Simulation summary

When N-doped monoclinic HfO$_2$ (P21/c) with N on 9.38% of anion sites and charge-compensating vacancies on 4.69% of O sites (no applied stress or strain, modeled with a Hf$_{32}$O$_{55}$N$_6$ cell) is calculated with r²SCAN+rVV10, the mean Bader charge on Hf atoms is 2.68 e, the mean Bader charge on O atoms is -1.37 e and the mean Bader charge on N atoms is -1.77 e.
We ran r²SCAN-D4//ωB97X-D3(BJ) on gaseous MoO(OH)2 (name: dihydroxooxomolybdenum) (remark: not checked against measurements) and found that its anion VDE is 1.32 eV.
We ran rev-vdW-DF2//r²SCAN+rVV10 on the reaction O-H* + HfCl4 → O-HfCl3* + HCl at a full inhibitor layer of butyltrihydroxysilane (bound by Si(nBu)(OH)3 + H* → SiC4H11O2* + H2O; 2.8 per nm²), less one molecule per cell, on amorphous SiO$_2$ with 4.1 OH/nm² (surface cell area 1.45 nm²) (remark: not checked against measurements; one patch of a glass that a learned potential made; the slab has a lower form) and found that its reaction energy to the adsorbed products, relative to the separated reactants is -1.27 eV and its reaction energy from the separated reactants to the separated products is -0.89 eV.
We ran r²SCAN+rVV10//rev-vdW-DF2 on CHC-covered Al-terminated Al$_3$Ta(110) (supercell area of 1.4 nm²) (remark: not checked against measurements; the surface itself rearranges; lies above a mixture of thinner and denser layers in rev-vdW-DF2) and found that its integral formation energy per adsorbate at 5.7 nm⁻², CH$_4$(g)/H$_2$(g) references is 3.54 eV.
When the gas-phase ion-pair formation e⁻ + InMe(OEt) → InMe⁺ + OEt⁻ + e⁻ is calculated with CCSD(T)//ωB97X-D3(BJ) (remark: not checked against measurements), the thermochemical threshold E$_{th}$(0 K) is 7.63 eV.
We ran RPBE//rev-vdW-DF2 on the reaction CH3C(CH3)NH* → CH3C(CH3)N* + H* on Mo(110) and found that its reaction barrier measured from the adsorbed reactant is 0.55 eV and its transition-state energy relative to the gas-phase reactant is -0.27 eV.
When a pair made of a vacant yttrium site and interstitial hydrogen in cubic Y$_2$O$_3$ (charge -2, on the Y site with 6 O at 2.25 to 2.33 Å, atom: Y with 6 O at 2.15 to 2.39 Å, 3.4 Å from the defect) is calculated with PBEsol ΔSCF on r²SCAN geometries (remark: such values missed their lab check, which had only other elements), the yttrium 3d core-electron binding energy minus its value at the same site in the defect-free lattice is -0.86 eV and the ΔE$_B$(Y 3d) relative to the perfect-crystal Y site average is -0.79 eV.
We ran PBE0-D3(BJ)//ωB97X-D3(BJ) on the electron-induced heterolytic cleavage NH$_2$ → NH⁺ + H⁻ in the gas phase (remark: not checked against measurements; a ground state's spin is unsure) and found that its thermochemical threshold E$_{th}$(0 K) is 17.02 eV.
When SiI$_3$CH$_2$CHCH$_2$ adsorbate on IrSi(011) with Si termination, indexed with axes b < a < c is calculated with optB88-vdW//rev-vdW-DF2 (remark: the same calculation in rev-vdW-DF2 missed its lab check), the adsorption energy E$_{ads}$ (negative = bound) is -1.49 eV and the ΔE$_{form}$ (ref. CH$_4$(g), SiH$_4$(g), HI(g), H$_2$(g)) is -0.78 eV.
We ran PBEsol on HSE06 geometries on a vacant hafnium site in baddeleyite-type HfO$_2$ (charge -1, spin 1/2, about C1 symmetry, nucleus: O with 1 O at 1.32 Å and 2 Hf at 2.17 to 2.36 Å, 1.32 Å from the atom with the most spin) (remark: the state is in doubt) and found that its isotropic hyperfine parameter a for ¹⁷O is -15.0 MHz, its ¹⁷O axial hyperfine parameter b with A∥ = a + 2b is -54.2 MHz, its electric quadrupole interaction constant eQV_zz/h of O-17 is -13.0 MHz and its net spin within the atom's Voronoi cell is 0.320 electrons.
When the second transition state in the aqueous cleavage of the Ga-N bond of [Ga(OH)3-NH2]⁻ (a cluster model of GaN in an alkali) by HF (3 further explicit waters, etchant at 1 mol/L, a path on which the metal first binds the new group; at this point: Ga-N breaks) is calculated with B3LYP-D4/C-PCM, the r(Ga–N_leaving) is 3.035 Å and the imaginary frequency magnitude is 131 cm-1.
We ran r²SCAN on HSE06 geometries on Cu on C's site in C (Fd-3m) (charge 0, spin 3/2, about Td symmetry, nucleus: C with 4 C at 1.53 to 1.54 Å, 5.05 Å from the atom with the most spin, mean of 12 alike) (remark: in a test radical the isotropic part was over 25% off the all-electron value) and found that its isotropic ¹³C hyperfine coupling constant is 1.72 MHz and its anisotropic ¹³C HFC A$_{aniso}$ (A∥ = A$_{iso}$ + 2A_aniso) is 0.46 MHz.